DFT results

According to r²SCAN+rVV10, polar orthorhombic (Pca21) HfO2 with Al on 6.25% of the cation sites, Gd on 6.25% of the cation sites and compensating vacancies on 3.12% of the O sites (stress-free, one quasi-random Hf28Al2Gd2O62 cell) (remark: not checked against measurements; the polar phase is strongly distorted; uncertain, as one strain is very soft) has a Hill-averaged bulk modulus of 182 GPa and a modulus of rigidity (Hill average) of 60 GPa.
According to r²SCAN+rVV10, Hf0.5Zr0.5O2:Ge,Ce (6.25 and 6.25 cat%, respectively) in the monoclinic P21/c phase (zero stress, one Hf14Zr14Ge2Ce2O64 special quasirandom structure (SQS)) (remark: not checked against measurements) has a Hill-averaged bulk modulus of 195 GPa and a modulus of rigidity (Hill average) of 83 GPa.